r2SCAN+rVV10 gives BiTe₃ (space group R3̄m) a bulk modulus of 29 GPa.
r2SCAN predicts that the (201) surface of Nb6BeSn (space group Pm-3) has a surface energy of 1.95 J/m2.
r2SCAN gives MgO₄Y₂ (space group C2/m) a net magnetic moment of 0.00 μB/atom.
r2SCAN gives AgGeRu₂ (space group P2₁) a net magnetic moment of 0.00 μB/atom.
revTPSS predicts that ScSiY (space group I4/mmm) has a volume of 22.5 Å³/atom.
r2SCAN predicts that CrPt₃Si₂ (space group P6̄2m) has a density of 13.11 g/cm³, an energy above competing phases of -14 meV/atom, a cohesive energy of 5.62 eV/atom and a states at Fermi level of 0.18 per eV per atom.
r2SCAN+rVV10 gives Nb₂O₇Rh (space group P4₂/mnm) a formation energy of -2.27 eV/atom.
r2SCAN predicts that C₃IrZn₄ (space group P1̄) has a formation energy of -0.10 eV/atom.
r2SCAN predicts that MnTi₂ (space group I4/mmm) has a density of 5.66 g/cm³, an energy above competing phases of 25 meV/atom, a cohesive energy of 4.26 eV/atom and a states at Fermi level of 0.68 per eV per atom.
r2SCAN+rVV10 predicts that PbGeI3 (space group P-3m1) has a net magnetic moment of 0.00 μB/atom.
r2SCAN predicts that Co₉Fe₂Ga₄W (space group P4/mmm) has a largest atomic moment of 3.10 μB, a magnetisation of 1.15 T, a size of the spin polarisation at Fermi level of 61 % and a lead of parallel spins over the best other order of 48 meV per magnetic atom.
r2SCAN+rVV10 gives CaMg₂Se₃ (space group I4/mmm) a bulk modulus of 61 GPa.
r2SCAN predicts that GeSc₂SnV₂ (space group I4mm) has a shear modulus of 55 GPa and a Young's modulus of 136 GPa.
r2SCAN predicts that MgN₃Re (space group Cc) has a density of 4.34 g/cm³ and a cohesive energy of 5.05 eV/atom.
r2SCAN+U predicts that Cr₂O₇Sr₃ (space group I4/mmm) has a shear modulus of 92 GPa and a Young's modulus of 229 GPa.
As measured, BeO (P63mc) has a cohesive energy of 1183.1 kJ/mol (298.15 K, enthalpy of atomisation at 298 K) and a formation enthalpy of -611 kJ/mol (from combustion enthalpy of the element). the RPA on formation and cohesion (on r2SCAN's orbitals) predicts that beryllium oxide (BeO) (space group P4₂/mnm) has a cohesive energy by the RPA of 5.88 eV per atom and a formation energy by the RPA of -3.05 eV per atom.
r2SCAN+U+rVV10 gives Mg3Co9Si16O39(CN)F9 (space group P1) a bulk modulus of 38 GPa.
r2SCAN predicts that CRu₇ (space group P3̄m1) has a density of 11.92 g/cm³, an energy above competing phases of 67 meV/atom, a cohesive energy of 6.39 eV/atom and a states at Fermi level of 0.68 per eV per atom.
r2SCAN gives CoH₆V₂ (space group I4/mmm) a density of 4.90 g/cm³, an energy above competing phases of 50 meV/atom, a cohesive energy of 3.26 eV/atom and a states at Fermi level of 0.31 per eV per atom.
r2SCAN predicts that Ag₂As₄SiZn₃ (space group Pmma) has a density of 6.01 g/cm³, an energy above competing phases of 55 meV/atom, a cohesive energy of 2.78 eV/atom and a states at Fermi level of 0.12 per eV per atom.
r2SCAN gives BaFSc (space group I4/mmm) a formation energy of -1.78 eV/atom.
r2SCAN+rVV10 predicts that GdIBr (space group R3m) has a bulk modulus of 24 GPa.
r2SCAN predicts that Ge₂La₂N₅V (space group Cmc2₁) (spin polarization neglected) has a volume of 17.1 Å³/atom.
r2SCAN gives O₆Ru₂Ti (space group P4₂/mnm) a formation energy of -1.86 eV/atom.
r2SCAN+rVV10 predicts that IrSe2 (space group Pa-3) has a formation energy of -0.30 eV/atom.
diffusion Monte Carlo on cohesion (with LDA's fixed nodes) gives SiBI7 (space group R3) a cohesive energy by diffusion Monte Carlo of 2.52 eV per atom.
r2SCAN+rVV10 gives the (101) surface of CsBi (space group P212121) an ionization energy of 2.21 eV.
PBEsol+U+V (U and V by linear response) gives LaMn₃O₁₂V₄ (space group Im3̄) (element: Mn) a largest moment of an atom by PBEsol+U+V of 3.65 μB.
r2SCAN+rVV10 gives Nb₂Se₅ (space group P2₁/m) a density of 5.97 g/cm³, an energy above competing phases of 13 meV/atom, a cohesive energy of 4.74 eV/atom and a states at Fermi level of 0.25 per eV per atom.
r2SCAN+U gives CsFe₃O₆Sr (space group Pca2₁) a density of 4.04 g/cm³ and an energy above competing phases of -4 meV/atom.
r2SCAN+U gives MnO₂Zn (space group P3m1) a formation energy of -1.83 eV/atom.
r2SCAN+rVV10 gives MgRu₂Te₅ (space group Pnnm) a density of 7.64 g/cm³, an energy above competing phases of 161 meV/atom, a cohesive energy of 3.87 eV/atom and a states at Fermi level of 0.24 per eV per atom.